With PBEsol, we obtain for C_Ga in GaP (charge state -1, C relaxed off-center) (remark: from a small supercell, whose images affect the defect strongly) a distance from C to P (the 3 nearest P among the neighbors of C and of its starting site) of 1.83 Å, a stretching force constant between C and P (the 3 nearest P among the neighbors of C and of its starting site) of 11.1 eV/Å², a distance from C to P (the 4th nearest P among the neighbors of C and of its starting site) of 3.06 Å and a stretching force constant between C and P (the 4th nearest P among the neighbors of C and of its starting site) of 0.6 eV/Å². Calculations on gaseous LiI⁻ (doublet, anion of: lithium iodide) with ωB97X-D3(BJ) yield a zero-point energy of 0.025 eV and a harmonic wavenumber of 399 cm-1. Calculations on the reaction HfH2* + Cl* + H2(g) → HfH3* + HCl(g) at a top Hf atom (originally bonded to 4 O and 3 Cl) on chlorine-terminated m-HfO2(-111) with a Cl surface density of 9.2 nm⁻² (surface unit cell of 1.31 nm²) with RPBE//r2SCAN+rVV10 (remark: not checked against measurements; includes the strain of a crowded layer; may include a rearrangement of the surface) yield a reaction energy of the ligand's uptake of 0.44 eV. With HSE06-D3(BJ) on r2SCAN+rVV10 geometries, we obtain for a parallel-stacked PtSe2 (top)/HfSe2 (bottom) bilayer in the AbC AbC configuration (atomic planes listed from the bottom, A/B/C for anions, layers strained to share one in-plane unit cell) (remark: not checked against measurements) an electrostatic potential step (vacuum above minus below) of -80.5 mV. With PBEsol, we obtain for polar orthorhombic (Pca21) ZrO2 with Gd on 6.25% of the cation sites, Ge on 3.12% of the cation sites and compensating vacancies on 1.56% of the O sites (stress-free, one quasi-random Zr29Gd2GeO63 cell, single domain, axis 1 the long one and 3 along the polarization as counted from fluorite) (remark: not checked against measurements) a piezoelectric constant d31 of -0.3 pm/V, a piezoelectric constant d32 of -3.4 pm/V, a piezoelectric constant d15 of 2.6 pm/V and a piezoelectric constant d24 of 15.8 pm/V. With harmonic transition-state theory on r2SCAN+rVV10//rev-vdW-DF2, we obtain for the reaction CH3C(C)O* + O* → CH2C(C)O* + OH* on Mo(110) (remark: the same calculation in rev-vdW-DF2 missed its lab check on barriers) a log10 of the forward rate constant in s⁻¹ (200 °C, per site at unit coverages) of -2.6, a log10 of the forward rate constant in s⁻¹ (300 °C, per site at unit coverages) of 0.0, a log10 of the forward rate constant in s⁻¹ (400 °C, per site at unit coverages) of 1.9 and a log10 of the backward rate constant in s⁻¹ (300 °C, per site at unit coverages) of 7.8. With binary-encounter-Bethe (BEB) theory on Hartree-Fock orbitals with an ωB97M-V threshold, we obtain for gaseous F3NO (name: trifluoramine oxide) (remark: not checked against measurements) a total electron-impact ionization cross section at 15 eV of 0.0573 Å², a total electron-impact ionization cross section at 20 eV of 0.439 Å², a total electron-impact ionization cross section at 30 eV of 1.91 Å², a total electron-impact ionization cross section at 50 eV of 3.92 Å², a total electron-impact ionization cross section at 70 eV of 4.90 Å² and a total electron-impact ionization cross section at 100 eV of 5.45 Å². Calculations on the reaction Ru(tmm)* + O* → Ru(CH2C(CH)CH2)* + OH* on Ru(10-15) (tmm: trimethylenemethane) with harmonic transition-state theory on RPBE//rev-vdW-DF2 yield a log10 of the forward rate constant in s⁻¹ (200 °C, per site at unit coverages) of -7.4, a log10 of the forward rate constant in s⁻¹ (300 °C, per site at unit coverages) of -4.0, a log10 of the forward rate constant in s⁻¹ (400 °C, per site at unit coverages) of -1.5 and a log10 of the backward rate constant in s⁻¹ (300 °C, per site at unit coverages) of 0.1.